Computed values

- SrFeScO4 [P21/m, No. 11]: r²SCAN+U+rVV10 formation energy from the elements -2.89 eV/atom
- La2PtP2 [P63/mmc, No. 194]: DFT-r2SCAN formation energy from the elements -1.65 eV/atom